{"compound": "FeRh2In", "space_group": "P4/mmm, #123", "system": "pressurized to 12 GPa", "method": "r2SCAN+SOC", "magnetic moment [μ_B/atom]": 1.13}
{"compound": "SrTiF5", "space_group": "C2/c, #15", "system": "pressurized to 1.5 GPa", "method": "DFT-r2SCAN", "magnetic moment [μ_B/atom]": 0.14}
{"compound": "MgZrCo4", "space_group": "F-43m", "method": "DFT-r2SCAN", "magnetic moment [μ_B/atom]": 0.88}
{"compound": "FeCoNi2", "space_group": "P4/mmm, #123", "system": "-2% (001) biaxial strain", "method": "DFT-PBEsol", "magnetic moment [μ_B/atom]": 1.34}
{"compound": "CaMn2Sn2", "space_group": "I4/mmm", "method": "PBEsol+SOC", "magnetic moment [μ_B/atom]": 0.00}
{"compound": "VWSe3Te", "space_group": "P3m1, #156", "method": "r2SCAN+rVV10", "magnetic moment [μ_B/atom]": 0.16}
{"compound": "RuCo2Ni2", "space_group": "R-3m, #166", "method": "SCAN+rVV10", "magnetic moment [μ_B/atom]": 1.00}
{"compound": "V3GaO8", "space_group": "Cm, #8", "system": "-3.6% strain along [010], no Poisson relaxation", "method": "mBEEF", "magnetic moment [μ_B/atom]": 0.17}
{"compound": "CoNiHg2", "space_group": "P4/mmm, #123", "method": "HISS", "remark": "not the ground state", "magnetic moment [μ_B/atom]": 0.46}
{"compound": "MnCo2Al", "space_group": "Fm-3m, #225", "method": "OFR2", "magnetic moment [μ_B/atom]": 1.00, "experimental value": "saturation moment per atom = 1.01 μB (L2_1 Heusler)"}
{"compound": "ordered EuRh2As0.5P1.5", "space_group": "Amm2, #38", "method": "optB86b-vdW+U", "magnetic moment [μ_B/atom]": 1.40}
{"compound": "NiRhF6", "space_group": "R-3, #148", "system": "+1.2% (0001) biaxial strain", "method": "DFT (LDA)", "magnetic moment [μ_B/atom]": 0.33}
{"compound": "K3MgCuBiO6", "space_group": "C2, #5", "method": "DFT (LDA)", "remark": "doubtful: the run may have ended in a false, metastable or unconverged electronic or spin state", "magnetic moment [μ_B/atom]": 0.00}
{"compound": "MnZnSe2", "space_group": "R-3m", "method": "optPBE-vdW", "remark": "not the ground state", "magnetic moment [μ_B/atom]": 1.24}
{"compound": "WReSe3Te", "space_group": "P3m1, #156", "method": "DFT (LDA)", "magnetic moment [μ_B/atom]": 0.00}
{"compound": "MnAl2Te4", "space_group": "I-42m, #121", "system": "shear strain of +1.12% between the [001] and [110] directions", "method": "mTASK", "magnetic moment [μ_B/atom]": 0.00}